First-principles data

Task: estimate the WC result for a neutral Ag vacancy in L12 AgCu3 in Pm-3m (32-atom cell, Ag-rich) (remark: doubtful: it includes the strain energy of another functional's geometry).
Answer: energy of formation 1.60 eV